| Formula | Symmetry | Functional | Result |
|---|---|---|---|
| monoclinic samarium sulfide SmS<sub>2</sub> | No. 14 | rVV10 | cell volume per atom 22.0 Å^3/atom |
| tetragonal strontium scandium hafnium oxide SrSc<sub>2</sub>HfO<sub>6</sub> | No. 123 | DFT-r2SCAN | hole eff. mass (directional harmonic avg.) 1.058 mₑ |
| V3W2Al | P4/mmm | DFT-r2SCAN | bulk modulus 211 GPa |
| rhombohedral Ca<sub>2</sub>Ni<sub>6</sub>SiC | No. 166 | MACE-MPA-0 (machine-learned potential) | cell volume per atom 13.9 Å^3/atom |